Computed values

At the PBEsol on rescaled r²SCAN geometries level, a freestanding (111) thin film (t = 1.24 nm) of orthorhombic TiSi2 (Fddd, orthorhombic) (with a the shortest axis and c the longest, 20 atomic layers, both faces Si-terminated and cut 0.28 Å above the next Si layer, with 4.4 H atoms/nm² adsorbed in an ordered layer on the top face, 300 K, current along [10-1]) (remark: not checked against measurements) shows a width-normalized ballistic conductance at ΔEF = -0.2 eV of 6.60 G₀/nm, a width-normalized ballistic conductance at ΔEF = -0.1 eV of 5.93 G₀/nm, a width-normalized ballistic conductance at ΔEF = +0.1 eV of 5.26 G₀/nm and a width-normalized ballistic conductance at ΔEF = +0.2 eV of 5.27 G₀/nm.